First-principles data

Compound & Space group & Case & Method & Result \\
\hline
PmAg$_{5}$Zn & P4$_{2}$/mmc, No. 131 & - & r²SCAN & volume 19 Å³/atom \\
Sc$_{2}$SnF$_{8}$ & Cmcm, No. 63 & - & HSE06 & theoretical band gap 5.1 eV \\
SrBeO$_{2}$ & I$\bar{4}$2d, No. 122 & - & r²SCAN & net magnetic moment 0.0 μB/atom \\
Fe$_{5}$V$_{3}$O$_{12}$ & C2, No. 5 & - & r²SCAN+U & volume 11 Å³/atom \\
Sr$_{3}$Cr$_{2}$O$_{8}$ & R$\bar{3}$m, No. 166 & - & r²SCAN & density 4.57 g/cm³; states at Fermi level 0.20 per eV per atom \\
Na$_{3}$AgFe$_{2}$O$_{6}$ & C2/m, No. 12 & - & r²SCAN+U & formation energy -1.4 eV/atom \\
Cs$_{8}$Te$_{3}$ & Pmmm, No. 47 & - & r²SCAN & density 3.20 g/cm³; energy above competing phases 35 meV/atom; cohesive energy 2.10 eV/atom; states at Fermi level 0.28 per eV per atom \\
Na$_{2}$C$_{2}$O$_{4}$ & P$\bar{1}$, No. 2 & - & an optimally tuned hybrid (PBE-based) & theoretical excess of the least direct gap over the band gap, by the optimally tuned hybrid 0.26 eV; tuned share of exact exchange at short range 36.8 %; spread of the Wannier function that it's tuned on 1.48 Å² \\
BaIr$_{2}$In$_{9}$ & P6/mmm, No. 191 & - & r²SCAN & formation energy -0.4 eV/atom \\
ordered Hf$_{0.5}$Ti$_{1.5}$Mo & Imm2, No. 44 & - & PBE & volume 18 Å³/atom \\
orthorhombic SrCuO$_{2}$ & - & transition: Néel & r²SCAN linear response, mean field & mean-field Néel temperature by linear response 483 K \\
Li$_{4}$AuCl$_{5}$ & P$\bar{3}$1m, No. 162 & - & r²SCANh & theoretical band gap 3.6 eV \\